Calculated properties

With DFT-r2SCAN, we obtain for Hf2CSb (P63/mmc) a ΔEf of -0.84 eV atom⁻¹.
With r2SCAN+rVV10, we obtain for SnGa4Sb2Te (I-4) a ΔEf of -0.18 eV atom⁻¹.
Calculations on strontium rhodium oxide (Sr2RhO4) (I41/acd) with DFT-r2SCAN yield a ΔEf of -2.23 eV atom⁻¹.
With DFT-r2SCAN, we obtain for LiLa2S3 (C2/m) a ΔEf of -2.18 eV atom⁻¹.
Calculations on intermetallic CaNiIn2 (Cmcm) with DFT-PBEsol yield a ΔEf of -0.41 eV atom⁻¹.
With DFT-r2SCAN, we obtain for intermetallic PrIr2Zn4 (P42/mnm) a ΔEf of -0.44 eV atom⁻¹.
With r2SCAN+rVV10, we obtain for scandium vanadium oxide (ScV3O9) (P21/m) a ΔEf of -2.75 eV atom⁻¹.
Calculations on hafnium molybdenum sulfide (HfMo31S64) (P-6m2) with r2SCAN+rVV10 yield a ΔEf of -1.00 eV atom⁻¹.
Calculations on Ca2GeS4 (Pnma) with DFT-HSE06 yield a ΔEf of -1.54 eV atom⁻¹.
Calculations on Au4CdGe2S7 (Cc) with DFT-HSE06 yield a ΔEf of -0.23 eV atom⁻¹.
With DFT-r2SCAN, we obtain for SiSe (P21/c) a ΔEf of -0.34 eV atom⁻¹.
Calculations on Rb2Pb2Te3 (C2/c) with r2SCAN+rVV10 yield a ΔEf of -0.80 eV atom⁻¹.
With DFT-r2SCAN, we obtain for Fe4Pt (I4/m) a ΔEf of -0.17 eV atom⁻¹.
With DFT-r2SCAN, we obtain for HfTa3C4 (R-3m) a ΔEf of -0.81 eV atom⁻¹.
With r2SCAN+rVV10, we obtain for Ta24B6OTe47 (Pm) (spin polarization neglected) a ΔEf of -0.51 eV atom⁻¹.
Calculations on Y3NTe3 (P21/c) with r2SCANh yield a ΔEf of -1.82 eV atom⁻¹.
With r2SCAN+rVV10, we obtain for cobalt copper tin germanide (Co2CuSnGe) (Pmma) a ΔEf of -0.02 eV atom⁻¹.
Calculations on intermetallic La3Mg3Ru2 (C2/m) with DFT-r2SCAN yield a ΔEf of -0.20 eV atom⁻¹.
Calculations on Cd4SiSe6 (Cc) with r2SCAN+rVV10 yield a ΔEf of -0.68 eV atom⁻¹.
Calculations on Nb8Co7NiLa8Ca8O48 (P1) with r2SCAN+U yield a ΔEf of -3.04 eV atom⁻¹.
Calculations on ordered In0.5Ga0.5N (I-42d) with DFT-r2SCAN yield a ΔEf of -0.34 eV atom⁻¹.
With r2SCAN+rVV10, we obtain for intermetallic SrPd2Bi2 (P21/m) a ΔEf of -0.64 eV atom⁻¹.
Calculations on orthorhombic TiBaO3 with DFT-r2SCAN yield a ΔEf of -3.42 eV atom⁻¹. In the lab, TiBaO3 (P4mm) shows a formation enthalpy of -1659.8 kJ/mol, or -3.4405 eV/atom (298 K).
Calculations on sodium beryllium antimonide (NaBeSb) (P63/mmc) with DFT-r2SCAN yield a ΔEf of -0.30 eV atom⁻¹.